Within r2SCAN, the P-4m2 phase of Si₃Ge with 1.5×10²¹ phosphorus atoms per cubic centimeter filling 4.17% of the silicon lattice positions (ordered alloy, periodic array of neutral dopants, site beside 4 Si, at the undoped r2SCAN lattice, site symmetry -42m, no spin-orbit coupling) (remark: not checked against measurements; another form is close in energy, and other methods may prefer it) is found to have an energy of the conduction valley at 0.33 of the way from Γ to Z relative to the band edge (undoped host) of 0.189 eV and a change on doping in the energy of the conduction valley at 0.33 of the way from Γ to Z relative to the band edge of -0.056 eV.